compound  symmetry  theory  formation energy from the elements [eV/atom]
TiZn  P4/mmm  r2SCAN  -0.3
TaNiGa  F-43m  r2SCAN+rVV10  -0.4